NbTi (R-3m, No. 166) by rev-vdW-DF2 → density of states within about 0.2 eV of the Fermi level 1.595 states/eV per atom, mean Fermi velocity 4.113 10⁵ m/s
BiLaBa (I4/mmm, No. 139) by DFT (PBE) → density of states within about 0.2 eV of the Fermi level 1.263 states/eV per atom
HgMoRb2F6 (Fm-3m, No. 225) by vdW-DF-cx → density of states within about 0.2 eV of the Fermi level 0.762 states/eV per atom, spin polarisation near the Fermi level 100 %, largest spin moment on one atom 1.549 μB
NiCo3Si4 (R3, No. 146), -3% equibiaxial strain in (0001), other strain components zero by DFT (PBEsol) → density of states within about 0.2 eV of the Fermi level 0.379 states/eV per atom, mean in-plane stress, positive in tension -19.57 GPa
CsCl-type AgLa (Pm-3m, No. 221) by PBEsol+U → density of states within about 0.2 eV of the Fermi level 1.078 states/eV per atom, mean Fermi velocity 4.615 10⁵ m/s
ReWO6, nanosheet by r2SCAN meta-GGA → density of states within about 0.2 eV of the Fermi level 0.213 states/eV per atom
Ta2Si3C5 (R3m) by DFT (PBE) → density of states within about 0.2 eV of the Fermi level 0.280 states/eV per atom
NiIrSi (F-43m, No. 216) by DFT (PBE) → density of states within about 0.2 eV of the Fermi level 0.872 states/eV per atom, mean Fermi velocity 3.454 10⁵ m/s
ZrSnS2 (R-3m, No. 166), external pressure of 1 GPa by DFT (PBEsol) → density of states within about 0.2 eV of the Fermi level 0.556 states/eV per atom, mean Fermi velocity 5.500 10⁵ m/s
Ta2NbTiSi4 (Pmm2) by optB88-vdW → density of states within about 0.2 eV of the Fermi level 0.469 states/eV per atom
SnLiSc (F-43m, No. 216) by DFT (PBEsol) → density of states within about 0.2 eV of the Fermi level 0.198 states/eV per atom, mean Fermi velocity 3.840 10⁵ m/s, shear modulus (Hill average) 32.98 GPa, Young's modulus (Hill average) 82.38 GPa, elastic constant C11 89.21 GPa, elastic constant C12 37.47 GPa
SbFeCTe (Pmn21) by revPBE → density of states within about 0.2 eV of the Fermi level 0.670 states/eV per atom, largest spin moment on one atom 2.229 μB
Nb2SrBaO6 (P4/mmm, No. 123) by DFT (PBE) → density of states within about 0.2 eV of the Fermi level 0.256 states/eV per atom, shear modulus (Hill average) 82.68 GPa, Young's modulus (Hill average) 213.8 GPa, Poisson's ratio (Hill average) 0.293, longitudinal speed of sound in a polycrystal 6.773 km/s, transverse speed of sound in a polycrystal 3.668 km/s
Mo3TaN4 (R-3m, No. 166), external pressure of 3 GPa by r2SCAN meta-GGA → density of states within about 0.2 eV of the Fermi level 0.612 states/eV per atom
Pt2Ni2SiGe3 (Pm), +2.4% uniaxial strain along [010] by DFT (PBE) → density of states within about 0.2 eV of the Fermi level 0.336 states/eV per atom, energy relative to the unstrained cell 2.793 meV/atom, uniaxial stress, positive in tension 2.362 GPa
Ag3As (Pmm2, No. 25) by DFT (PBEsol) → density of states within about 0.2 eV of the Fermi level 0.290 states/eV per atom